Computed values

Q: What does r2SCAN+U give for NiFeIrO6 (P-31c)?
A: The field gradient Vzz (Ir) is 11.3 ×10²¹ V/m², the field gradient's asymmetry (Ir) is 0.00, the quadrupole coupling size (Ir) is 223 MHz and the highest NQR line (Ir) is 112 MHz.

Task: estimate the r2SCAN result for tetragonal Li₄Ca₅Pt₄ (#87).
Answer: field gradient Vzz (Pt) 5.95 ×10²¹ V/m² and field gradient's asymmetry (Pt) 0.53

Task: estimate the r2SCAN result for orthorhombic Sr₂NiIrAl₄ (#38).
Answer: field gradient Vzz (Ir) 22.5 ×10²¹ V/m² and field gradient's asymmetry (Ir) 0.30

Task: estimate the r2SCAN result for tetragonal La₂OsO₅ (#87).
Answer: field gradient Vzz (Os) 75.9 ×10²¹ V/m² and field gradient's asymmetry (Os) 0.00

Q: What does r2SCAN give for monoclinic Eu₂Os₂Si₂B (#12)?
A: The field gradient Vzz (Os) is 8.09 ×10²¹ V/m² and the field gradient's asymmetry (Os) is 0.47.

Q: What does r2SCAN give for tetragonal Sc₂AuGe₂ (#127)?
A: The field gradient Vzz (Au) is -3.57 ×10²¹ V/m² and the field gradient's asymmetry (Au) is 0.00.

Task: estimate the r2SCAN result for MnPt2Cu (P4/mmm).
Answer: field gradient Vzz (Pt) 10.7 ×10²¹ V/m² and field gradient's asymmetry (Pt) 0.35

Q: What does r2SCAN give for cubic La₄MgIr (#216)?
A: The field gradient Vzz (Ir) is 27.9 ×10²¹ V/m², the field gradient's asymmetry (Ir) is 0.00, the quadrupole coupling size (Ir) is 551 MHz and the highest NQR line (Ir) is 276 MHz.

Task: estimate the r2SCAN result for orthorhombic Y₃ZnSi₂ (#62).
Answer: field gradient Vzz (Zn) 1.28 ×10²¹ V/m², field gradient's asymmetry (Zn) 0.23, quadrupole coupling size (Zn) 3.78 MHz and highest NQR line (Zn) 1.12 MHz

Q: What does r2SCAN give for rhombohedral Y₃Ir₇B₂ (#166)?
A: The field gradient Vzz (B) is -0.47 ×10²¹ V/m², the quadrupole coupling size (B) is 0.463 MHz and the highest NQR line (B) is 0.232 MHz.

Q: What does r2SCAN+rVV10 give for monoclinic AuBiSb (#5)?
A: The field gradient Vzz (Au) is 25.8 ×10²¹ V/m², the field gradient's asymmetry (Au) is 0.11, the quadrupole coupling size (Au) is 341 MHz and the highest NQR line (Au) is 171 MHz.

Q: What does r2SCAN give for orthorhombic CaIr₂Ga₃ (#63)?
A: The field gradient Vzz (Ir) is -20.2 ×10²¹ V/m² and the field gradient's asymmetry (Ir) is 0.37.